Computed values

Task: estimate the GGA-PBEsol result for an isolated Rh adatom on Ir(110).
Answer: distance to the nearest Ir atom (at the easiest hop's saddle) 2.42 Å, height above the clean surface's outermost atom (at the easiest hop's saddle) 1.31 Å, Bader charge (at the easiest hop's saddle) 0.07 e and magnitude of its Hirshfeld spin moment (at the easiest hop's saddle) 0.00 μB